{"formula": "2H-AlN", "xc": "BLYP", "bulk modulus B [GPa]": 181, "experiment": "bulk modulus 209.5 GPa (wurtzite, derived from measured elastic constants)"}
{"formula": "ZrHfSi4", "sg": "C2/m", "xc": "SevenNet-0 (machine-learned potential)", "bulk modulus B [GPa]": 146}
{"formula": "ZnCu2Li", "sg": "P4/mmm", "xc": "SevenNet-l3i5 (machine-learned potential)", "bulk modulus B [GPa]": 86}
{"formula": "CuNi2Ru", "sg": "Cmmm", "xc": "MACE-MPA-0 (machine-learned potential)", "bulk modulus B [GPa]": 210}
{"formula": "Zr2Ge2SeS", "sg": "P4mm", "xc": "PET-OMAD-S (machine-learned potential)", "bulk modulus B [GPa]": 115}
{"formula": "Ga2O3", "sg": "R-3", "case": "using the Al2O3 cell parameters", "xc": "GGA-PBEsol", "bulk modulus B [GPa]": 300, "experiment": "unstrained Ga2O3 (β, C2/m): bulk modulus 185 GPa (single crystal)"}
{"formula": "ZnHg4CdSe6", "sg": "Cm", "case": "using the CdHg4ZnS6 cell parameters", "xc": "Stillinger-Weber (force field)", "bulk modulus B [GPa]": 76}
{"formula": "GaSc2Y2N5", "sg": "R3m", "xc": "PET-OMat-S (machine-learned potential)", "bulk modulus B [GPa]": 174}
{"formula": "ScLaSb2O6", "sg": "R3m", "xc": "SevenNet-0+D3(BJ) (machine-learned potential)", "bulk modulus B [GPa]": 60}
{"formula": "MgCs3Cl5", "sg": "I4/mcm", "xc": "GGA-PBEsol", "bulk modulus B [GPa]": 13}
{"formula": "Ga3Y", "sg": "Pm-3m", "case": "using the YAl3 cell parameters", "xc": "GGA-PBEsol", "bulk modulus B [GPa]": 74}
{"formula": "cubic perovskite SnPbO3", "sg": "Pm-3m", "xc": "GGA-PBE", "bulk modulus B [GPa]": 133}